When olivine magnesium orthogermanate is calculated with HSE, the formation energy is -2.41 eV per atom. We ran r²SCAN on orthorhombic MgNi$_{2}$Sn$_{2}$ (Cmcm, #63) and found that its formation energy is -0.02 eV per atom. When Pb6SiO8 (F-43m) is calculated with r²SCAN, the formation energy is -1.60 eV per atom. When monoclinic Ti$_{32}$C$_{24}$N$_{8}$Cl (Cm, #8) (NM calculation) is calculated with r²SCAN, the formation energy is -1.16 eV per atom. We ran r²SCAN on stannite Cu2ZnSiS4 (I-42m) (no spin) and found that its formation energy is -0.68 eV per atom. We ran r2SCAN+rVV10 on monoclinic AgCuHgSiSe$_{4}$ (Pc, #7) and found that its formation energy is -0.32 eV per atom. We ran GGA-PBEsol on Pb16CrTi15O48 (Fm-3m) and found that its formation energy is -2.31 eV per atom. We ran r2SCAN+U on orthorhombic Cu$_{2}$MgGeO$_{4}$ (Pmn2$_{1}$, #31) (NM calculation) and found that its formation energy is -1.56 eV per atom. We ran r²SCAN on gamma-calcium sulfate (P6$_{2}$22, #180) and found that its formation energy is -2.38 eV per atom. When CaSO4 (P6222) is measured, the formation enthalpy is -339.4 kcal/mol (β, soluble). We ran r²SCAN on Hf2TiC2 (C2/m) and found that its formation energy is -0.90 eV per atom. When orthorhombic InSb$_{3}$S$_{6}$ (Cmc2$_{1}$, #36) (NM calculation) is calculated with HSE06+D3, the formation energy is -0.30 eV per atom. We ran r2SCAN+rVV10 on Li6Sr2Al (C2/m) and found that its formation energy is -0.04 eV per atom. When spinel MgRh2O4 (Fd-3m) is calculated with HSE, the formation energy is -1.49 eV per atom. We ran r2SCAN+rVV10 on rhombohedral arsenic triacetate (R3c, #161) and found that its formation energy is -0.66 eV per atom. When monoclinic Mg$_{18}$Zn$_{8}$FeO$_{27}$ (C2/m, #12) is calculated with r²SCAN, the formation energy is -2.48 eV per atom. We ran r²SCAN on hexagonal TaAlB$_{4}$ (P6/mmm, #191) and found that its formation energy is -0.38 eV per atom. When tetragonal carbon ditelluride (I-42d, #122) (NM calculation) is calculated with r2SCAN+rVV10, the formation energy is 0.95 eV per atom. We ran r²SCAN on tetragonal AgHgF$_{4}$ (I4/mcm, #140) and found that its formation energy is -1.49 eV per atom. When orthorhombic cadmium pyroantimonate (Imma, #74) is calculated with r²SCAN, the formation energy is -1.54 eV per atom. When monoclinic Y$_{4}$Fe$_{3}$Al$_{16}$ (Pm, #6) is calculated with r²SCAN, the formation energy is -0.34 eV per atom. We ran r²SCAN on Mn2Ni (Pnma) and found that its formation energy is -0.15 eV per atom. When diyttrium carbide electride (R-3m, #166) is calculated with r²SCAN, the formation energy is -0.42 eV per atom. When Mg3BiSb (P3m1) is calculated with r²SCAN, the formation energy is -0.40 eV per atom. When AgZn2AlO4 (I-42m) is calculated with r²SCAN, the formation energy is -1.82 eV per atom.